First-principles data

r2SCAN+SOC gives SiO2 (I4/mmm) a valence spin splitting of 0.00 meV, a valence spin splitting coefficient α of 0.00 eV Å, a conduction spin splitting of 0.00 meV and a conduction spin splitting coefficient α of 0.00 eV Å.

r2SCAN+SOC predicts that Cs3AcV2O8 (P-3m1) has a valence spin splitting of 0.00 meV, a valence spin splitting coefficient α of 0.00 eV Å, a conduction spin splitting of 0.00 meV and a conduction spin splitting coefficient α of 0.00 eV Å.

r2SCAN+SOC predicts that Cs2MoS4 (cesium tetrathiomolybdate) (Pnma, orthorhombic) has a valence spin splitting of 0.00 meV, a valence spin splitting coefficient α of 0.00 eV Å, a conduction spin splitting of 0.00 meV and a conduction spin splitting coefficient α of 0.00 eV Å.

r2SCAN+SOC gives C12H14O2 (P-1) a valence spin splitting of 0.00 meV, a valence spin splitting coefficient α of 0.00 eV Å, a conduction spin splitting of 0.00 meV and a conduction spin splitting coefficient α of 0.00 eV Å.